First-principles data

InNaO6Ti2 (Pmc21, orthorhombic); r²SCAN; volume 10.7 A^3/atom
delafossite YCuO2 (R-3m); r2SCAN+rVV10; density 5.05 g/cm3; E_compound − E_competing phases 36 meV per atom; E_coh per atom 6.16 eV per atom
Li2O5Se2 (C2, monoclinic), temperature: 300; Boltzmann equation in PET-MAD, on a structure that the potential relaxed and DFT didn't; mean lattice thermal conductivity κL at 300 K (BTE, machine learning potential) 2.31 W m-1 K-1; lattice contribution to the thermal conductivity at 300 K, maximum over all directions (Boltzmann transport, machine-learnt potential) 3.77 W m-1 K-1; lowest principal lattice thermal conductivity (LTC) at 300 K from a phonon BTE calculation with a machine learning potential (MLP) 1.54 W m-1 K-1; κph anisotropy ratio (max/min, 300 K, MLFF + BTE) 2.44; MLIP-BTE average κ_lat at 300 K with no isotope scattering 2.32 W m-1 K-1; average fractional linewidth Γ/ω at T = 300 K from the phonon BTE with an ML potential 3.9 %
Rb3PdF5 (P4/mbm); r²SCAN; density 4.32 g/cm3; E_compound − E_competing phases 8 meV per atom; E_coh per atom 3.67 eV per atom